Formula, Case, Theory, Remark, Excess energy over a mechanical mixture of 0.75 perovskite SrZrO3 and 0.25 perovskite SrHfO3 [meV per formula unit]
perovskite SrZrO3 with 2 Hf for Zr in 8 formula units, "one quasi-random cell, stress-free", DFT-LDA, not checked against measurements, 0.6